Formula; Space group; System; Theory; Result
Mn6FeInO2; Fm-3m; (001) in-plane biaxial strain of -3.6%; hybrid DFT (HSE06); maximum spin magnetic moment on a single atom 4.110 Bohr magnetons
W3SiC; Cmcm; -; DFT (PBEsol); formation energy per atom -0.06 eV per atom
Li2HgGeS2Se2; Fmm2; -; DFT (PBEsol); CBM effective mass 0.17 mₑ
thortveitite-type Y2Si2O7; -; -; HISS+SOC; computed energy gap 7.52 eV
W3Se2Te4; P3m1; -1.6% uniaxial strain along [1-100]; r²SCAN+rVV10; average volume per atom 24.5 A^3/atom
ThFe2Si2; I4/mmm; -3.6% [100] uniaxial strain; DFT-LDA; average DOS within approximately ±0.2 eV of the Fermi level 0.637 states/eV per atom
Rb2HgSe2; C2/m; on the lattice of Cs2HgSe2; evGW0@r²SCAN; computed min. direct gap 3.474 eV
Fe3CoPt2; P2/m; (010) in-plane biaxial strain of -1.2%; DFT (PBEsol); computed energy gap 0.00 eV